r²SCAN+rVV10 predicts that orthorhombic Zn4SeS3 (space group #31) has a magnetic moment per atom of 0.00 μ_B/atom.

r²SCAN+U predicts that beta-NaMnO2 has a magnetic moment per atom of 0.00 μ_B/atom.

r²SCAN+U gives monoclinic Zn4V2O9 (space group #4) a magnetic moment per atom of 0.00 μ_B/atom.

r²SCANh predicts that CaB2O4(I) has a magnetic moment per atom of 0.00 μ_B/atom.

r²SCAN+U predicts that monoclinic Ba3MoO6 (space group #14) has a magnetic moment per atom of 0.00 μ_B/atom.

hybrid DFT (HSE06) gives scheelite-type NaLaW2O8 (space group #82) a magnetic moment per atom of 0.00 μ_B/atom.

HSEsol predicts that orthorhombic AlTi2O5 (space group #63) has a magnetic moment per atom of 0.00 μ_B/atom.

r²SCAN+U gives monoclinic ScV2O6 (space group #14) (remark: the magnetic order is undecided) a magnetic moment per atom of 0.11 μ_B/atom.

r²SCAN+rVV10 gives orthorhombic Gd2Os (space group #62) (remark: the magnetic order is undecided) a magnetic moment per atom of 4.86 μ_B/atom.

DFT (r2SCAN) gives tetragonal NdZnGa3 (space group #119) (remark: 4f moments left out) a magnetic moment per atom of 0.00 μ_B/atom.

DFT (r2SCAN) gives rhombohedral Al4C3 (space group R-3m) a magnetic moment per atom of 0.00 μ_B/atom.

DFT (r2SCAN) gives Mo2AlC MAX phase (space group P63/mmc) a magnetic moment per atom of 0.00 μ_B/atom.

r²SCAN+rVV10 gives monoclinic Pr3Mg7In4 (space group #12) (remark: 4f moments left out) a magnetic moment per atom of 0.00 μ_B/atom.

r²SCAN+rVV10 predicts that K2TlGdI6 (space group C2) (remark: the magnetic order is undecided) has a magnetic moment per atom of 0.70 μ_B/atom.

r²SCAN+rVV10 gives tetragonal SrO2 (space group #139) a magnetic moment per atom of 0.00 μ_B/atom.

DFT (r2SCAN) gives rhombohedral Zr2TaC2 (space group #166) a magnetic moment per atom of 0.17 μ_B/atom.